{"compound": "hexagonal PtPb", "method": "r²SCAN", "stiffness matrix element C11 [GPa]": 137, "stiffness matrix element C12 [GPa]": 93.4, "stiffness matrix element C13 [GPa]": 72.4, "stiffness matrix element C33 [GPa]": 228, "stiffness matrix element C44 [GPa]": 36.3}